{"formula": "TiN", "sg": "Fm3̄m, no. 225", "case": "ordered alloy with V substituting for 1 of 8 Ti atoms, neutral Ti7VN8 cell of symmetry Fm-3m, in tension along [100], other stresses relaxed", "xc": "DFT-r2SCAN", "magnetic moment per 16-atom cell at 12.5% tensile strain [μ_B]": 1.32, "magnetic moment per 16-atom cell at 15% tensile strain [μ_B]": 1.41, "magnetic moment per 16-atom cell at 17.5% tensile strain [μ_B]": 1.53, "magnetic moment per 16-atom cell at 20% tensile strain [μ_B]": 1.65}